Compound; Space group; Case; Method; Remark; Thermoelectric power (TEP) at 600 K with doping of 1e+18 per cubic centimetre [uV/K]; Thermoelectric power (TEP) at 600 K with doping of 1e+19 per cubic centimetre [uV/K]; Thermoelectric power (TEP) at 600 K with doping of 1e+20 per cubic centimetre [uV/K]; Thermoelectric power (TEP) at 600 K with doping of 1e+21 per cubic centimetre [uV/K]
KLi3PbO4; P-1; holes; r2SCAN+SOC; The holes are so heavy that they may hop rather than move in bands, which the calculation assumes; 832; 633; 435; 238